First-principles data

With harmonic transition-state theory on RPBE//rev-vdW-DF2, we obtain for dissociation of adsorbed cyclo[C(CF<sub>3</sub>)CHC(CF<sub>3</sub>)OSiHO] into cyclo[C(CF<sub>3</sub>)CHC(CF<sub>3</sub>)OSiO]* and H* on Rh(111) a decadic logarithm of the forward rate coefficient in s⁻¹ at 200 °C of 13.0, a decadic logarithm of the forward rate coefficient in s⁻¹ at 300 °C of 13.1, a decadic logarithm of the forward rate coefficient in s⁻¹ at 400 °C of 13.1 and a log10 of the reverse rate constant in s⁻¹ at 300 °C, per site at unit coverages of 11.5.
Calculations on H loss from HCO* to give CO* and H* on Si-terminated C49-TiSi<sub>2</sub>(021) (a axis shortest, b axis longest) with harmonic transition-state theory on optB88-vdW//rev-vdW-DF2 (remark: the same calculation in rev-vdW-DF2 missed its lab check on barriers) yield a decadic logarithm of the forward rate coefficient in s⁻¹ at 200 °C of 4.1, a decadic logarithm of the forward rate coefficient in s⁻¹ at 300 °C of 5.6, a decadic logarithm of the forward rate coefficient in s⁻¹ at 400 °C of 6.7 and a log10 of the reverse rate constant in s⁻¹ at 300 °C, per site at unit coverages of 3.6.
Calculations on the fragmentation of surface-bound Al(N(CH<sub>3</sub>)<sub>2</sub>)F into AlF and N(CH<sub>3</sub>)<sub>2</sub> adsorbates on the aluminum-terminated (100) facet of RuAl with harmonic transition-state theory on rev-vdW-DF2 (remark: this method missed its lab check on barriers) yield a decadic logarithm of the forward rate coefficient in s⁻¹ at 200 °C of 2.3, a decadic logarithm of the forward rate coefficient in s⁻¹ at 300 °C of 4.3, a decadic logarithm of the forward rate coefficient in s⁻¹ at 400 °C of 5.7 and a log10 of the reverse rate constant in s⁻¹ at 300 °C, per site at unit coverages of 9.9.
Calculations on the splitting of adsorbed SiCl<sub>2</sub>N(C(CH<sub>3</sub>)(NCH<sub>3</sub>))(CH<sub>3</sub>) into surface-bound SiCl<sub>2</sub> and N,N'-dimethylacetamidinate fragments on the CsCl-type RuSi(110) face terminated by both ruthenium and silicon (Me-amd: N,N'-dimethylacetamidinate) with harmonic transition-state theory on r2SCAN+rVV10//rev-vdW-DF2 (remark: the same calculation in rev-vdW-DF2 missed its lab check on barriers) yield a decadic logarithm of the forward rate coefficient in s⁻¹ at 200 °C of 7.6, a decadic logarithm of the forward rate coefficient in s⁻¹ at 300 °C of 8.5 and a decadic logarithm of the forward rate coefficient in s⁻¹ at 400 °C of 9.1.
With harmonic transition-state theory on optB88-vdW//rev-vdW-DF2, we obtain for the reaction Al(iPr-amd)I2* → Al(iPr-amd)I* + I* on Al-terminated θ-CuAl2(001) (iPr-amd: N,N'-diisopropylacetamidinate) (remark: the same calculation in rev-vdW-DF2 missed its lab check on barriers) a decadic logarithm of the forward rate coefficient in s⁻¹ at 200 °C of 11.7, a decadic logarithm of the forward rate coefficient in s⁻¹ at 300 °C of 11.8, a decadic logarithm of the forward rate coefficient in s⁻¹ at 400 °C of 11.9, a log10 of the reverse rate constant in s⁻¹ at 300 °C, per site at unit coverages of 7.5 and a log10 of the fraction of gas-phase collisions with the surface that lead to reaction at 300 °C of 0.0.
With harmonic transition-state theory on rev-vdW-DF2, we obtain for the dissociation of adsorbed CH<sub>2</sub>CH into adsorbed CH<sub>2</sub> and CH on the Si-terminated NiSi<sub>2</sub>(111) surface (remark: this method missed its lab check on barriers) a decadic logarithm of the forward rate coefficient in s⁻¹ at 200 °C of -8.3, a decadic logarithm of the forward rate coefficient in s⁻¹ at 300 °C of -4.7, a decadic logarithm of the forward rate coefficient in s⁻¹ at 400 °C of -2.2 and a log10 of the reverse rate constant in s⁻¹ at 300 °C, per site at unit coverages of 4.5.
Calculations on the elementary step CH<sub>2</sub>CH* + O* → C<sub>2</sub>H<sub>2</sub>* + OH* on Ru(0001) with harmonic transition-state theory on optB88-vdW//rev-vdW-DF2 (remark: the same calculation in rev-vdW-DF2 missed its lab check on barriers) yield a log₁₀(k<sub>1</sub>/s⁻¹), forward step, per site with θ = 1 for each adsorbed reactant, T = 200 °C of -0.7, a log₁₀(k<sub>1</sub>/s⁻¹), forward step, per site with θ = 1 for each adsorbed reactant, T = 300 °C of 1.7, a log₁₀(k<sub>1</sub>/s⁻¹), forward step, per site with θ = 1 for each adsorbed reactant, T = 400 °C of 3.4 and a log10 of the reverse rate constant in s⁻¹ at 300 °C, per site at unit coverages of 3.3.
With harmonic transition-state theory on optB88-vdW//rev-vdW-DF2, we obtain for CH<sub>3</sub>C(O)CHC(CH<sub>2</sub>)O* dissociation to CH<sub>2</sub>C(O)CHC(CH<sub>2</sub>)O* + H* at the (111) surface of molybdenum (remark: the same calculation in rev-vdW-DF2 missed its lab check on barriers) a decadic logarithm of the forward rate coefficient in s⁻¹ at 200 °C of 10.3, a decadic logarithm of the forward rate coefficient in s⁻¹ at 300 °C of 10.7, a decadic logarithm of the forward rate coefficient in s⁻¹ at 400 °C of 10.9 and a log10 of the reverse rate constant in s⁻¹ at 300 °C, per site at unit coverages of 6.8.
Calculations on the reaction Ti(N(CH3)2)2* + H* → Ti(N(CH3)2)* + HN(CH3)2* on Al-terminated γ-TiAl(110) with harmonic transition-state theory on RPBE//rev-vdW-DF2 (remark: may include the slab's own magnetism; the saddle is only one stage's, and another may be higher; DFT didn't follow the whole path) yield a log₁₀(k<sub>1</sub>/s⁻¹), forward step, per site with θ = 1 for each adsorbed reactant, T = 200 °C of -1.9, a log₁₀(k<sub>1</sub>/s⁻¹), forward step, per site with θ = 1 for each adsorbed reactant, T = 300 °C of 0.9 and a log₁₀(k<sub>1</sub>/s⁻¹), forward step, per site with θ = 1 for each adsorbed reactant, T = 400 °C of 2.8.
Calculations on the reaction HI* → H* + I* on Al/Ni-terminated NiAl(110) precovered with 10.7 O per nm² (0.94 nm² cell) with harmonic transition-state theory on rev-vdW-DF2 (remark: this method missed its lab check on clean surfaces' barriers; the surface itself rearranges; an adsorbed state may be short-lived; the saddle is mainly another motion than the bond's breaking) yield a decadic logarithm of the forward rate coefficient in s⁻¹ at 200 °C of 11.2, a decadic logarithm of the forward rate coefficient in s⁻¹ at 300 °C of 11.6 and a decadic logarithm of the forward rate coefficient in s⁻¹ at 400 °C of 11.8.
Calculations on the reaction acac* + N2H4* → Hacac* + NH2NH* on Cu(111) (Hacac: acetylacetone (enol), acac: acetylacetonate) with harmonic transition-state theory on r2SCAN+rVV10//rev-vdW-DF2 (remark: the same calculation in rev-vdW-DF2 missed its lab check on barriers; a lower minimum lies just before the saddle) yield a log₁₀(k<sub>1</sub>/s⁻¹), forward step, per site with θ = 1 for each adsorbed reactant, T = 200 °C of 6.4, a log₁₀(k<sub>1</sub>/s⁻¹), forward step, per site with θ = 1 for each adsorbed reactant, T = 300 °C of 7.4 and a log₁₀(k<sub>1</sub>/s⁻¹), forward step, per site with θ = 1 for each adsorbed reactant, T = 400 °C of 8.0.
With harmonic transition-state theory on rev-vdW-DF2, we obtain for loss of one I atom from adsorbed CH<sub>3</sub>I to the surface, forming CH<sub>3</sub>* and I*, on Si-terminated CoSi<sub>2</sub>(111) (remark: this method missed its lab check on barriers) a decadic logarithm of the forward rate coefficient in s⁻¹ at 200 °C of 5.6, a decadic logarithm of the forward rate coefficient in s⁻¹ at 300 °C of 6.9, a decadic logarithm of the forward rate coefficient in s⁻¹ at 400 °C of 7.8, a log10 of the reverse rate constant in s⁻¹ at 300 °C, per site at unit coverages of -5.6 and a log10 of the fraction of gas-phase collisions with the surface that lead to reaction at 300 °C of -4.7.
Calculations on the reaction SiFN(CH3)2* → SiN(CH3)2* + F* on Si-terminated MnP-type RhSi(011) (axes b < a < c) with harmonic transition-state theory on r2SCAN+rVV10//rev-vdW-DF2 (remark: the same calculation in rev-vdW-DF2 missed its lab check on barriers) yield a decadic logarithm of the forward rate coefficient in s⁻¹ at 200 °C of 3.7, a decadic logarithm of the forward rate coefficient in s⁻¹ at 300 °C of 5.5, a decadic logarithm of the forward rate coefficient in s⁻¹ at 400 °C of 6.8 and a log10 of the reverse rate constant in s⁻¹ at 300 °C, per site at unit coverages of 9.4.
Calculations on the surface reaction CH<sub>3</sub>C(CH<sub>2</sub>)CH<sub>2</sub>_ads → CH<sub>3</sub>C(CH)CH<sub>2</sub>_ads + H_ads on IrAl(110), Al/Ir termination with harmonic transition-state theory on rev-vdW-DF2 (remark: this method missed its lab check on barriers) yield a decadic logarithm of the forward rate coefficient in s⁻¹ at 200 °C of 7.1, a decadic logarithm of the forward rate coefficient in s⁻¹ at 300 °C of 8.2, a decadic logarithm of the forward rate coefficient in s⁻¹ at 400 °C of 9.0 and a log10 of the reverse rate constant in s⁻¹ at 300 °C, per site at unit coverages of 7.1.
Calculations on the reaction Pt(MeCp)(CH3)3* → Pt(MeCp)(CH2)(CH3)2* + H* on Pt(111) with harmonic transition-state theory on rev-vdW-DF2 (remark: this method missed its lab check on barriers) yield a decadic logarithm of the forward rate coefficient in s⁻¹ at 200 °C of 4.0, a decadic logarithm of the forward rate coefficient in s⁻¹ at 300 °C of 5.6, a decadic logarithm of the forward rate coefficient in s⁻¹ at 400 °C of 6.7, a log10 of the reverse rate constant in s⁻¹ at 300 °C, per site at unit coverages of -6.9 and a log10 of the fraction of gas-phase collisions with the surface that lead to reaction at 300 °C of -0.6.
Calculations on the reaction MoOI2* → MoI2* + O* on Si-terminated hexagonal MoSi2(10-11) with harmonic transition-state theory on optB88-vdW//rev-vdW-DF2 (remark: the same calculation in rev-vdW-DF2 missed its lab check on barriers) yield a decadic logarithm of the forward rate coefficient in s⁻¹ at 200 °C of 2.3, a decadic logarithm of the forward rate coefficient in s⁻¹ at 300 °C of 4.2, a decadic logarithm of the forward rate coefficient in s⁻¹ at 400 °C of 5.5 and a log10 of the reverse rate constant in s⁻¹ at 300 °C, per site at unit coverages of 7.5.
Calculations on Ta–I bond cleavage in adsorbed TaI, leaving Ta* and I*, on TaSi<sub>2</sub>(10-12) with Si termination with harmonic transition-state theory on optB88-vdW//rev-vdW-DF2 (remark: the same calculation in rev-vdW-DF2 missed its lab check on barriers; the surface itself rearranges) yield a decadic logarithm of the forward rate coefficient in s⁻¹ at 200 °C of -3.2, a decadic logarithm of the forward rate coefficient in s⁻¹ at 300 °C of -0.5, a decadic logarithm of the forward rate coefficient in s⁻¹ at 400 °C of 1.4 and a log10 of the reverse rate constant in s⁻¹ at 300 °C, per site at unit coverages of 8.7.
With harmonic transition-state theory on RPBE//rev-vdW-DF2, we obtain for the surface reaction Al(N(CH<sub>3</sub>)<sub>2</sub>)(acac)(ads) → Al(acac)(ads) + N(CH<sub>3</sub>)<sub>2</sub>(ads) on the Al/Co termination of CoAl(110) (acac: acetylacetonate) a decadic logarithm of the forward rate coefficient in s⁻¹ at 200 °C of 2.5, a decadic logarithm of the forward rate coefficient in s⁻¹ at 300 °C of 4.3, a decadic logarithm of the forward rate coefficient in s⁻¹ at 400 °C of 5.6 and a log10 of the reverse rate constant in s⁻¹ at 300 °C, per site at unit coverages of 7.1.
Calculations on surface dissociation of adsorbed B2 to 2 adsorbed B atoms on the aluminum-terminated (110) facet of Al<sub>3</sub>Ti with harmonic transition-state theory on optB88-vdW//rev-vdW-DF2 (remark: the same calculation in rev-vdW-DF2 missed its lab check on barriers; the saddle has no imaginary mode on a rigid slab; a lower path, on which other bonds change too, may exist) yield a decadic logarithm of the forward rate coefficient in s⁻¹ at 200 °C of -10.0, a decadic logarithm of the forward rate coefficient in s⁻¹ at 300 °C of -5.9 and a decadic logarithm of the forward rate coefficient in s⁻¹ at 400 °C of -3.0.
With harmonic transition-state theory on rev-vdW-DF2, we obtain for the reaction Ti(N(CH3)2)2(NH3)(Cp)* → Ti(N(CH3)2)2(NH2)(Cp)* + H* on N/Ti-terminated TiN(100) (remark: this method missed its lab check on barriers; the barrier may be too low, as DFT didn't follow the whole path) a decadic logarithm of the forward rate coefficient in s⁻¹ at 200 °C of 3.4, a decadic logarithm of the forward rate coefficient in s⁻¹ at 300 °C of 4.9, a decadic logarithm of the forward rate coefficient in s⁻¹ at 400 °C of 5.9 and a log10 of the reverse rate constant in s⁻¹ at 300 °C, per site at unit coverages of 1.2.
Calculations on loss of one H atom from adsorbed CH<sub>3</sub>N to the surface, forming CH<sub>2</sub>N* and H*, on Al-terminated Al<sub>3</sub>Ta(110) with harmonic transition-state theory on optB88-vdW//rev-vdW-DF2 (remark: the same calculation in rev-vdW-DF2 missed its lab check on barriers) yield a decadic logarithm of the forward rate coefficient in s⁻¹ at 200 °C of 1.2, a decadic logarithm of the forward rate coefficient in s⁻¹ at 300 °C of 3.3, a decadic logarithm of the forward rate coefficient in s⁻¹ at 400 °C of 4.8 and a log10 of the reverse rate constant in s⁻¹ at 300 °C, per site at unit coverages of 11.5.
With harmonic transition-state theory on r2SCAN+rVV10//rev-vdW-DF2, we obtain for decomposition of adsorbed CHCC to adsorbed CHC and adsorbed atomic carbon on Al/Sc-terminated Al<sub>3</sub>Sc(111) (remark: the same calculation in rev-vdW-DF2 missed its lab check on barriers; a much lower path may exist) a decadic logarithm of the forward rate coefficient in s⁻¹ at 200 °C of 0.5, a decadic logarithm of the forward rate coefficient in s⁻¹ at 300 °C of 2.6 and a decadic logarithm of the forward rate coefficient in s⁻¹ at 400 °C of 4.2.
With harmonic transition-state theory on r2SCAN+rVV10//rev-vdW-DF2, we obtain for Ta(NH)Cl<sub>4</sub>* dissociation into TaCl<sub>4</sub>* + NH* on the nitrogen-terminated (10-11) surface of ε-TaN (remark: the same calculation in rev-vdW-DF2 missed its lab check on barriers; a bond is so stretched that an adsorbate may be little more than its pieces; the barrier may be far too high, as the path may not begin at the reactant's lowest pose) a decadic logarithm of the forward rate coefficient in s⁻¹ at 200 °C of -3.9, a decadic logarithm of the forward rate coefficient in s⁻¹ at 300 °C of -1.0 and a decadic logarithm of the forward rate coefficient in s⁻¹ at 400 °C of 1.0.
Calculations on the surface reaction CH<sub>3</sub>_ads → CH<sub>2</sub>_ads + H_ads on CoSi(100), Co/Si termination with harmonic transition-state theory on rev-vdW-DF2 (remark: this method missed its lab check on barriers) yield a decadic logarithm of the forward rate coefficient in s⁻¹ at 200 °C of 8.5, a decadic logarithm of the forward rate coefficient in s⁻¹ at 300 °C of 9.3, a decadic logarithm of the forward rate coefficient in s⁻¹ at 400 °C of 9.9 and a log10 of the reverse rate constant in s⁻¹ at 300 °C, per site at unit coverages of 12.7.
With harmonic transition-state theory on RPBE//rev-vdW-DF2, we obtain for the surface reaction CH<sub>3</sub>NCH_ads → CH<sub>3</sub>NC_ads + H_ads on RhAl(110), Al/Rh termination (remark: a much lower path may exist) a decadic logarithm of the forward rate coefficient in s⁻¹ at 200 °C of 6.1, a decadic logarithm of the forward rate coefficient in s⁻¹ at 300 °C of 7.6, a decadic logarithm of the forward rate coefficient in s⁻¹ at 400 °C of 8.6 and a log10 of the reverse rate constant in s⁻¹ at 300 °C, per site at unit coverages of 1.1.
Calculations on cyclo[C(CH<sub>3</sub>)(SiH)CHCHCHCH]* → cyclo[C(CH<sub>3</sub>)(Si)CHCHCHCH]* + H* on Si-terminated PtSi(011) (b < a < c) with harmonic transition-state theory on RPBE//rev-vdW-DF2 yield a decadic logarithm of the forward rate coefficient in s⁻¹ at 200 °C of 10.5, a decadic logarithm of the forward rate coefficient in s⁻¹ at 300 °C of 11.0, a decadic logarithm of the forward rate coefficient in s⁻¹ at 400 °C of 11.4 and a log10 of the reverse rate constant in s⁻¹ at 300 °C, per site at unit coverages of 6.4.